Simulation summary

transition-state theory on r²SCAN+rVV10 (no better than guessing on published processes) run on bare Cu(111) versus methylated amorphous SiO2 (a model of SiOCH), with 2.8 Si-CH3 and 1.4 OH per nm², initial uptake of pentakis(dimethylamido)tantalum after the inhibitor acetic acid (100 Pa; a full layer wherever it stays), precursor at 10 Pa (remark: this method missed its lab check on sticking probabilities; first steps on ideal surfaces, not a film's selectivity; one patch of a glass that a learned potential made; the slab may have a lower form; this approach missed its lab check on selectivity; uptake on Cu(111) is rough) finished: log10 of the uptake rate on Cu(111) over that on SiOCH (150 °C) = -20.1, log10 of the uptake rate on Cu(111) over that on SiOCH (250 °C) = -16.2, log10 of the uptake rate on Cu(111) over that on SiOCH (350 °C) = -13.6